DFT results

Calculations on a (110) slab of Pt3Al7 in Im-3m with r2SCAN yield a specific surface energy of 1.37 J/m^2.
Calculations on a (010) slab of CaCoSi2 in Cmcm (non-spin-polarized) with r2SCAN yield a specific surface energy of 1.19 J/m^2.
With r2SCAN, we obtain for a (20-23) slab of calcium monotelluride in P63/mmc a specific surface energy of 0.57 J/m^2.
Calculations on a (01-12) slab of Na6BiS2 in P-3m1 with r2SCAN+rVV10 yield a specific surface energy of 0.36 J/m^2.